First-principles data

crystal; system; method; remark; energy of the segregated solute minus that of the solute on a substitutional site in bulk IrAl [eV]
Mn substituting for Ir at the Σ3 (111)[1-10] symmetric tilt grain boundary in CsCl-type IrAl; substituting on the most open Ir site, one solute atom per 0.62 nm²; r2SCAN meta-GGA; not checked against measurements; 0.05